First-principles data

Within DFT (LDA), the Ti2Ag(100) surface (I4/mmm) (7.3-Å-thick slab) (remark: doubtful: it includes the strain energy of another functional's geometry) is found to have a specific surface energy of 2.20 J m-2.

Within r²SCAN+SOC, the (100) surface of MgLaRhGe2 (I-4m2) (10.4 Å film) (remark: doubtful: it includes the strain energy of another functional's geometry) is found to have a specific surface energy of 1.38 J m-2.

the VPt2Pd6(100) surface (Fmmm) (7.7-Å-thick slab) was studied in DFT-r2SCAN, where its specific surface energy equals 1.96 J m-2.

the Zr2AuAg(110) surface (P4mm) (9.8-Å-thick slab) was studied in DFT-r2SCAN, where its specific surface energy equals 1.57 J m-2.